{"compound": "ordered In0.5Ga0.25Al0.25N", "space_group": "No. 111", "system": "ε_biax = -2% in the (001) plane", "method": "HSE12s", "calculated Eg (direct) [eV]": 2.063}
{"compound": "Al4N3P", "space_group": "P-43m", "system": "+1.5% biaxial strain in the (001) plane", "method": "HSE06 hybrid DFT", "calculated Eg (direct) [eV]": 0.649}
{"compound": "Mg2Zn2SSe3", "space_group": "P3m1", "system": "-2% uniaxial strain along [11-20]", "method": "DFT (PBEsol)", "calculated Eg (direct) [eV]": 1.447}
{"compound": "ordered Cs0.5Rb0.5InCl3", "space_group": "No. 8", "method": "DSH", "calculated Eg (direct) [eV]": 6.122}
{"compound": "CsP3", "space_group": "No. 140", "method": "r2SCAN meta-GGA", "calculated Eg (direct) [eV]": 1.631}
{"compound": "Na3In3SeS5", "space_group": "No. 157", "system": "pressure: 2 GPa", "method": "GW (G0W0@HSE06)", "calculated Eg (direct) [eV]": 3.531}
{"compound": "BeCN2", "space_group": "No. 122", "system": "pressure: 12 GPa", "method": "GW (G0W0@PBEsol)", "calculated Eg (direct) [eV]": 6.513}
{"compound": "SrAgSb", "space_group": "No. 186", "system": "cell parameters taken from CaAgSb", "method": "PBE0", "remark": "doubtful: the step to a band edge, which was taken from another method's bands, may not hold here", "calculated Eg (direct) [eV]": 1.929}